* C5H5 adsorbate layer on the nickel (111) surface, 0.85 nm² surface supercell: RPBE//rev-vdW-DF2 (remark: not checked against measurements; at best metastable in rev-vdW-DF2; a forced packing, past saturation) E_f per adsorbate at 4.7 nm⁻² (average, referenced to CH4(g) and H2(g)) 7.57 eV
* indium (In) (I4/mmm, no. 139), body-centred tetragonal structure, in tension along [100], other stresses relaxed: DFT (PBEsol) (remark: in r2SCAN the structure is unstable, or nearly so, even before it's strained; so low a stress is rough, and there may be a later peak; the structure may change to another form before the highest stress) true tensile stress σ at ε = 1.38% 0.13 GPa, true tensile stress σ at ε = 1.75% 0.15 GPa, true tensile stress σ at ε = 1.94% 0.14 GPa, true tensile stress σ at ε = 2.1% 0.17 GPa
* dimolybdenum nitride (Mo2N) (I41/amd, no. 141): r²SCAN+SOC (remark: not checked against measurements; the lattice has imaginary phonons at 295 K in one or more functionals) SF, summed over both spins 37.1 Å⁻², average carrier speed at the Fermi level 4.53 ×10⁵ m/s, DOS at EF 0.672 states/(eV atom)
* Ge (Fd-3m), interstitial Cu at the intrinsic stacking fault on (111), charge +1, relative to its lowest site in the bulk: r²SCAN (VASP) (remark: not checked against measurements) relative energy of the site adjacent to 4 germanium atoms at a distance of 11.1 Å from the middle of the fault 0.067 eV, relative energy of the site adjacent to 4 germanium atoms at a distance of 11.9 Å from the middle of the fault 0.068 eV, relative energy of the site adjacent to 6 germanium atoms at a distance of 13.1 Å from the middle of the fault 0.010 eV
* V_O with added F near the a-SiO2/a-InGaZnO4 interface, depth in a-SiO2 = 0.3 Å, relative to interface 1: DFT (r2SCAN) (remark: one site in one model; not checked against measurements) binding energy of F relative to a free F atom (positive if bound), charge state +1 before and after binding 6.71 eV
* clean W(110) surface, reaction [C5H4N]* + Hf(MeCp)2Me(OMe) → Me* + [C5H4N]Hf(MeCp)2(OMe)* (Hf(MeCp)2Me(OMe) = methoxo(methyl)bis(methylcyclopentadienyl)hafnium) at a full inhibitor layer of pyridine (bound by pyridine → C5H4N* + ½ H2; 4.7 per nm²), supercell area 1.48 nm², p_gas = 10 Pa: transition-state theory on rev-vdW-DF2//r²SCAN+rVV10 (remark: not checked against measurements; from a constrained structure, not a true saddle; the final products' energy is unknown; with estimated vibrations) log10(net TOF / s⁻¹) at 150 °C, without competing reactions -46.9, log10(net TOF / s⁻¹) at 250 °C, without competing reactions -38.9, log10(net TOF / s⁻¹) at 350 °C, without competing reactions -33.5
* gas-phase dissociative electron attachment e⁻ + ZrF4(OMe2) → ZrF3(OMe2) + F⁻: r²SCAN-D4//ωB97X-D3(BJ) (remark: not checked against measurements) reaction threshold energy from thermochemistry at 0 K 3.47 eV
* Si(100)-2×1 fully covered by H–Si–Si–OH dimers with the same orientation along the row, reaction Si-H* + aniline → Si-NHPh* + H2, 1.18 nm² surface unit cell: rev-vdW-DF2//r²SCAN+rVV10 (remark: not checked against measurements) reaction energy before product desorption, relative to the separated reactants -0.40 eV, energy of the separated products relative to the separated reactants -0.31 eV, overall reaction energy, separated reactants to separated products (annealed surface) -0.51 eV, byproduct desorption energy, E_des 0.08 eV
* YF3 surface with (010) orientation, reaction Y* + F* + Al(CH3)3(g) → Y(CH3)* + AlF(CH3)2(g) at a top Y atom (originally bonded to 8 F), surface unit cell of 1.66 nm²: ωB97M-V//r²SCAN+rVV10 (remark: not checked against measurements) energy change on ligand uptake 0.80 eV
* gas-phase dissociation OsMe4⁻ → OsMe3 + CH3⁻: ωB97M-V//ωB97X-D3(BJ) (remark: not checked against measurements) dissociation energy (T = 0 K) 3.18 eV
* gas-phase reaction CH3NHCCH → CHCNH + CH3: rev-vdW-DF2//PBE0-D3(BJ) reaction enthalpy at 298 K 264.6 kJ/mol
* pseudomorphic Ir on Nb(100): DFT (PBEsol) (remark: the same calculation in r2SCAN+rVV10 missed its lab check on wetting) incremental formation energy per atom of layer 1 vs. unstrained bulk metal (negative values indicate wetting) -0.93 eV, formation energy per atom of monolayer 2 relative to the unstrained bulk metal 1.00 eV, formation energy per atom of monolayer 3 relative to the unstrained bulk metal 0.46 eV, Δγ for the first monolayer, bulk-metal reference -1.39 J/m2, binding energy per atom of the first monolayer relative to free atoms (positive = bound) 9.30 eV, energy change per atom on swapping the first monolayer with the substrate's outermost layer 0.27 eV
* oxygen vacancy in 1:1:2 amorphous In-Ga-Zn oxide (In:Ga:Zn cation ratio), S1 (162-atom structural model): HSE06 (relaxed in HSE06) + transition-state theory with r²SCAN prefactors (remark: a learned potential made the glass; not checked against measurements; corrected for the glass's own relaxation) log₁₀(D / cm² s⁻¹) at 100 °C for EF = E_CBM, including trapping at q = 0 -19.9, log₁₀(D / cm² s⁻¹) at 200 °C for EF = E_CBM, including trapping at q = 0 -15.6, log₁₀(D / cm² s⁻¹) at 300 °C for EF = E_CBM, including trapping at q = 0 -13.1, log₁₀(D / cm² s⁻¹) at 400 °C for EF = E_CBM, including trapping at q = 0 -11.5
* ruthenium aluminide (RuAl) (Pm-3m, no. 221), V_Ru–B complex: PBEsol on rescaled r²SCAN geometries (remark: not checked against measurements) log10 of the vacancy-to-host-atom ratio at which half of the boron is trapped at 100 °C -14.6, log10 of the vacancy-to-host-atom ratio at which half of the boron is trapped at 400 °C -9.0, log10 of the vacancy-to-host-atom ratio at which half of the boron is trapped at 800 °C -6.4
* Ce-doped orthorhombic Pbcn HfO2 with 6.25% of cation sites doped, -2% biaxial strain relative to the polar phase's (001) plane, lowest-energy orientation for this phase, one Hf30Ce2O64 SQS cell: r²SCAN+rVV10 Q_Bader(Ce), mean 2.44 e, Q_Bader(Hf), mean 2.73 e, Q_Bader(O), mean -1.36 e
* clean Rh(111) surface, C atom (in C5H5Mg; bonded to H, 2 C and Mg; one of 5 alike) of reacted MgCp2 (split into C5H5Mg (on Rh) and C5H5 (on Rh)), θ = 1.01 nm⁻²: r²SCAN on r²SCAN+rVV10 geometries (remark: other products may be lower; a charge-transfer final state, so the main line may lie higher) QTAIM charge of C in the presence of the core hole, including the hole's charge -1.29 e, adsorbate's uptake of Bader electrons in response to core ionisation (overstates the charge transfer) 0.55